r2SCAN+rVV10 gives the reaction Si-N + HCl → Si-Cl + H-N of one molecule with one Si-N bond in Hf₂Si₂O₅N₂ glass (at one 1.75 Å bond picked for a low transition state, with the attacked Si bonded to 2 O and 2 N, and the leaving N to 3 Si at angles of 110° and 120° to the bond, with the molecule beside it, before it reacts) (remark: a learned potential made the glass; other bonds change too) a distance between the attacked Si and the leaving N of 1.76 Å, a Si–Cl distance (attacked atom to the molecule's Cl) of 3.33 Å, a r(Cl_mol···H_transferred) of 1.50 Å and a distance of the transferred hydrogen atom from the leaving nitrogen atom of 3.68 Å.
r2SCAN+rVV10 predicts that the reaction Si-N + H2 → Si-H + H-N of one molecule with one Si-N bond in a-SiCN:H (21 at.% H, Si₄₆N₃₂C₂₆H₂₈) (at one 1.81 Å bond picked as typical, with the attacked Si bonded to 3 N and 1 C, and the leaving N to 3 Si at angles of 113° and 121° to the bond, with the molecule beside it, before it reacts) (remark: the glass is a bond-switching model; other bonds change too) has a distance between the attacked Si and the leaving N of 1.81 Å, a distance of the molecule's attacking hydrogen atom from the attacked silicon atom of 3.45 Å, a distance of the transferred hydrogen from the incoming molecule's attacking hydrogen of 0.74 Å and a distance of the transferred hydrogen atom from the leaving nitrogen atom of 2.56 Å.